ordered CdS₀.₂Se₀.₈ [I4̄m2]; SOGGA; calculated E_gap: 0.6 eV
CaCu₄In [F4̄3m]; v2-sregTM; calculated E_gap: 0.0 eV
InGaAlBAs4 [I-4]; HSE; calculated E_gap: 1.6 eV
ordered KAl₀.₅Ga₀.₅Te₂ [I4̄2m]; GGA-PBEsol; calculated E_gap: 1.0 eV
MgBeCd₄Se₂Te₄ [C2], under uniaxial strain of +2% in the [010] direction, other dimensions fixed; GLLB-SC; calculated E_gap: 1.7 eV
CsRbAs2F8 [C2]; MS0; calculated E_gap: 5.1 eV
MgHg2ZnTe4 [P-4m2], on the lattice of CdHg2ZnTe4; HISS+SOC; calculated E_gap: 1.2 eV
Sc2AlN3 [P-3m1], -1.5% biaxial strain in the (0001) plane, other dimensions held; evGW0@PBEsol; calculated E_gap: 1.5 eV
MgYCuP2 [P3m1]; HSE; calculated E_gap: 0.8 eV
ordered Zr₀.₅Ti₀.₅Br₄ [P2], at the lattice parameters of HfZrBr₈; r2SCAN+D3(BJ)-ATM; calculated E_gap: 2.1 eV
PtZn₂Cu₄ [I4/mmm]; GGA-PBEsol; calculated E_gap: 0.0 eV
ordered SrCd₂Al₀.₅In₀.₅Si [C2], P = 0.5 GPa; HSE; calculated E_gap: 0.0 eV